First-principles data

PBE0-D3(BJ)/SMD//B3LYP-D4 run on H3O⁺-assisted cleavage of the In–O bond by HF in water for the In(OH)2(H2O)-OIn(OH)2(H2O) cluster model of In2O3, via initial addition of the incoming ligand to the metal, 1 M etchant as a preformed complex, 3 added explicit waters (remark: this method missed its lab check; a structure keeps a stray imaginary mode; the metal has fewer neighbors than in many solids, so may react far more easily than its film; the metal may hold too few waters; ωB97M-V's barriers on metals are below measured ones; forms with a further bridge, which can be much lower, were left out) finished: Gibbs free energy of activation ΔG‡ at 25 °C for the greatest climb from the reactants or any previously reached minimum = 40.8 kJ/mol, log10 of the per-bond transition state theory rate in s⁻¹ at 25 °C with 1 M preformed etchant complex = 5.6
ωB97M-V/SMD//B3LYP-D4 run on Si–H hydrolysis step for Si(SiH3)(OH)2-H in water, facilitated by H3PO4 (silicon cluster model), associative attack at 1 molar etchant, with 3 more water molecules included explicitly (remark: this method missed its lab check; in ωB97M-V/SMD it lies below a neighboring minimum, so is no barrier from that side) finished: ΔG_TS1 referenced to the separate reactants (Si–O bond making and H transfer, T = 25 °C) = 85.3 kJ/mol
RPBE//rev-vdW-DF2 run on surface reaction CH3C_ads → CH3_ads + C_ads at the Co/Si-terminated (110) surface of CoSi2 finished: activation energy (E_a) relative to the adsorbed reactant state = 2.08 eV
rev-vdW-DF2 run on wurtzite ZnO, clean (10-10) surface, ordered monolayer of the thiol C6HF5S (R-SH → RS* + H*, R = pentafluorophenyl, H* on a surface anion), molecules packed at 2.39 per nm², 2 to a cell (remark: this kind of calculation missed its lab check; such changes were mostly too negative) finished: work function change upon coating (vacuum level shift, no band bending) = 0.26 eV
DD-PBE0 on HSE06 geometries run on baddeleyite-type HfO2, interstitial silver, charge 0, spin 1/2, about C1 symmetry, nucleus: O with 3 Hf at 2.03 to 2.15 Å, 2.56 Å from the atom with the most spin (remark: this charge is never the stable one) finished: ¹⁷O Fermi contact term = -11.5 MHz, anisotropic ¹⁷O hyperfine coupling constant b (A∥ = a + 2b) = -7.46 MHz, ∫(ρ↑ − ρ↓) dV over the atom's Voronoi cell = 0.057 electrons
HSE06 on r2SCAN geometries run on non-crystalline In-Zn oxide of metal composition In:Zn = 1:2, O atom (bonded to 2 In and 2 Zn; 3.65 Å from the defect) at interstitial H (charge -1; as a hydroxyl; nearest metals Zn at 2.4 Å, Zn at 2.5 Å, In at 2.9 Å, Zn at 3.0 Å and In at 3.1 Å) (remark: such values missed their lab check; a learned potential made the glass; it may ionize in a larger cell; metals trap two of the electrons, and in HSE06 such forms are almost never as stable as charge +1; includes a lasting rearrangement of the glass) finished: NQCC C_Q for ¹⁷O = -4.24 MHz
HSE06 run on AlN, nitrogen interstitial next to a gallium dopant on an aluminum site, energetically preferred configuration in each charge state (remark: not checked against measurements) finished: V_rel (q = +2, E_F = VBM) = 14.4 Å³, relaxation volume at charge +2, Fermi level at the bottom of the conduction band = 28.4 Å³, change in formation energy per unit tensile biaxial strain in the (001) plane for charge state +2 with the Fermi level at the valence band maximum = -40 meV/%, rate of change of the formation energy with uniaxial-stress tensile strain along [100], q = +2, Fermi energy at the valence band edge, lowest value over orientations = -20 meV/%, upper limit over orientations of the formation energy vs. tensile strain slope, uniaxial stress along [100], charge +2, Fermi energy at the valence band edge = -5 meV/%
r²SCAN run on trigonal Al3Ni2 (P-3m1), copper dopant on an aluminum site, lowest-energy inequivalent site finished: q_Bader(Cu) = -0.37 e, local magnetic moment on Cu = 0 μ_B, relaxation volume = -2.0 Å³, shortest Cu-Ni interatomic distance = 2.46 Å, shortest Cu-Al interatomic distance = 2.60 Å
rev-vdW-DF2 run on CHOH adsorbed on Ir(111) precovered with 2.9 PF3 per nm², 1.03 nm² cell finished: sum of net atomic Bader charges over the adsorbate = 0.14 e, ΔΦ_ads = -0.20 eV, highest unscaled harmonic adsorbate frequency ω_max = 3278 cm-1
r2SCAN + Kubo-Greenwood on PBEsol geometries run on orthorhombic CaSi (Cmcm), randomly distributed substitutional Si on Ca sites, mean over directions with stationary atoms, defect-to-lattice-site ratio 6.2:100, or 12% of the calcium positions (remark: the true value may be far higher, owing to localization; the host has few or slow carriers, so it may be off severalfold; many defects may have changed form on relaxing) finished: electrical resistivity in the T → 0 limit = 330 μΩ-cm, ρ_res/c (c = defect concentration) = 53 μΩ cm per % of sites
r2SCAN on r2SCAN+rVV10 geometries run on V-substituted 2H-MoTe2 (P63/mmc, 2% of Mo replaced, N_V = 2.6×10²⁰ cm⁻³), undoped r2SCAN+rVV10 cell shape and volume, layered bulk with periodically placed neutral dopants (remark: the same calculation in HSE06 missed its lab check) finished: relative change in the optical effective mass due to spin-orbit coupling for the undoped host at the same hole density in the rigid-band approximation = -10 %
r2SCAN+rVV10 run on bilayer of H-MoSTe (S-Mo-Te from the bottom) on H-MoSTe (Te-Mo-S from the bottom) in AbA CbC stacking, stacking order: bottom → top, anions: uppercase (remark: not checked against measurements) finished: relative stacking energy (AbA BaB set to zero) = -4.57 meV per unit cell, perpendicular distance between facing atomic planes of neighbouring layers = 2.967 Å, interlayer shear mode (SM) frequency for rigid layers = 18.0 cm-1, interlayer breathing frequency ω_LB in the rigid-layer model = 28.6 cm-1
r2SCAN on r2SCAN+rVV10 geometries run on clean Pt(111), surface Pt atom (bonded to 9 Pt, and to C of the adsorbate; 0.2 Å above the adsorbate-free surface's top heavy atom) beside the adsorbed product of the step GaMe3 → GaMe2* + Me*, θ = 0.94 nm⁻² (remark: the program warned about the relaxation's electronic state; the product may have lower forms) finished: Q_Bader of Pt (ground state) = 0.07 e, Q_Bader of Pt (final state, incl. core-hole charge) = 0.09 e
r2SCAN on HSE06 geometries run on rutile TiO2 (P42/mnm), Ir on Ti's site, charge +3, spin 1, about D2h symmetry, nucleus: O with 1 Ir at 1.88 Å and 2 Ti at 2.09 Å, 1.88 Å from the atom with the most spin, mean of 4 alike (remark: the ground state is unsure; in a test radical the isotropic part was over 25% off the all-electron value) finished: ¹⁷O Fermi contact term = -13.7 MHz, anisotropic ¹⁷O hyperfine coupling constant b (A∥ = a + 2b) = 9.41 MHz
HSE06 (partly with r2SCAN force constants) + T-matrix and Boltzmann transport run on cubic BN (F-43m), interstitial zinc, charge-neutral (remark: the same calculation in r2SCAN missed its lab check; rough, as it's largely extrapolated to long waves; from a small supercell, whose images affect the defect strongly) finished: phonon heat conductivity for 1 × 10²¹ defects per cubic centimeter at 300 K = 60.2 W/m-K
RPBE//r2SCAN+rVV10 run on 4H-SiC(0001) terminated by OH at full coverage, one per top Si atom, reaction O-H* + SiH3(NiPr2) → O-SiH3* + HNiPr2 (first ligand exchange), surface cell area 0.98 nm² (remark: r2SCAN+rVV10 missed its lab check on barriers; a higher saddle may lie on the way; a lower path may exist; includes a rearrangement after desorption; on the hexagonally stacked one of this polytype's two terraces) finished: effective energy barrier including the desorption step (largest climb from any state to any later state) = 1.57 eV
RPBE//r2SCAN+rVV10 run on CuBr (110), reaction Cu* + Br* → Cu vacancy + CuBr(g) at a top Cu atom (originally bonded to 3 Br), surface unit cell of 1.78 nm² (remark: not checked against measurements; the whole slab distorted, so it may not be the real surface) finished: desorption energy of the etching product = 1.54 eV
PBEsol on HSE06 geometries run on HfO2/SiO2:N/Si(001), model's 12 Hf atoms bonded to six O in the amorphous HfO2 in a stack (remark: atoms' shifts narrowly missed their lab check; one small model of the interface; the frozen core made Hf's shifts 21% too large in test molecules) finished: mean initial-state Hf 4f BE shift vs. the mean line inside the a-HfO2 = -0.01 eV, minimum initial-state Hf 4f core-level shift relative to the mean line inside the amorphous HfO2 = -0.57 eV, maximum initial-state Hf 4f core-level shift relative to the mean line inside the amorphous HfO2 = 0.25 eV
TASK on r2SCAN+rVV10 geometries run on HfS2 (P-3m1) with 11.1% of the Hf sites occupied by Re (1.7×10²¹ cm⁻³), bulk layered compound, periodic impurities in the neutral charge state, lattice vectors from r2SCAN+rVV10 before doping, SOC off (remark: not checked against measurements) finished: average energy of the spin-minority Re d-derived level within the conduction band, referenced to the valence-band maximum = 2.05 eV, bottom of the minority-spin rhenium d level in the conduction band above the valence band edge = 1.73 eV, upper edge of the minority-spin Re d resonance in the conduction band relative to the VBM = 2.31 eV, degree of filling of the minority-spin rhenium d impurity level lying in the conduction band = 0.0 %, Re projection of the minority-spin Re d-like band in the CB = 54 %
rev-vdW-DF2 with HSE06 band edges run on tetragonal HfSiO4 (I4_1/amd), interstitial arsenic, μ_i = μ_i(pure element) for every species (remark: a lower state may be missing; not checked against measurements) finished: formation energy with the Fermi level at midgap = 7.91 eV, equilibrium charge state for a mid-gap Fermi level = 1 e
r²SCAN run on non-crystalline Ga-Zn oxide of metal composition Ga:Zn = 5:1, Ga atom (neighbours O at 1.82, 1.83, 1.88 and 1.96 Å; nearest metal Zn at 2.86 Å; 4.6 Å from the defect) at an O vacancy (charge +1; the missing O was bonded to 3 Ga; nearest metals Ga at 1.5 Å, Ga at 1.7 Å, Ga at 3.0 Å, Ga at 3.2 Å and Ga at 3.6 Å) (remark: not checked against measurements; a learned potential made the glass; this method's Ga and In couplings were 30 to 70% too small in two measured radicals; the isotropic part lacks core polarization; this form is never the stable one in HSE06) finished: ⁶⁹Ga isotropic HFC constant = 31.8 MHz, principal value of A(⁶⁹Ga) with the smallest magnitude = 28.3 MHz, ⁶⁹Ga hyperfine coupling A_yy (intermediate-magnitude principal value) = 29.2 MHz, principal value of A(⁶⁹Ga) with the largest magnitude = 37.9 MHz
LDA run on rutile TiO2 supercell (16 formula units) with 1 Pb and 2 Ta substituting for Ti atoms, lowest in energy of the arrangements tried, relaxed to σ_ij = 0, P1 space group, indexed on the ideal rutile cell with a ≤ b (remark: the same calculation in r2SCAN+rVV10 missed its lab check; the rutile cell can't hold a distortion that may lower it; the cell is polar, so this may be a frozen ferroelectric's response; undoped rutile TiO2 comes out much too soft) finished: frequency of the soft mode polarized along a = 32 cm-1, soft-mode frequency along the b axis = 32 cm-1, soft TO mode frequency for E ∥ c = 51 cm-1
PBEsol run on otherwise hydrogen-covered silicon (111) face, band of the bend of SiH bonded to three Si (2 modes per cell) at the reacting site after the step SiH2Cl2(g) → SiH2Cl* + Cl* (at two neighbouring top atoms (bare Si and bare Si)), 1.2 nm² supercell (remark: not checked against measurements; the product may have lower forms; rough, from few k-points) finished: IR intensity per cell summed over both in-plane directions = 610 km/mol
r2SCAN with semicore states run on non-crystalline In-Zn oxide of metal composition In:Zn = 1:5, Zn atom (bonded to 4 O at 1.94 to 2.08 Å), pristine structure from quench run 3 (remark: such values missed their lab check; a learned potential made the glass) finished: C_Q(⁶⁷Zn) = 23.6 MHz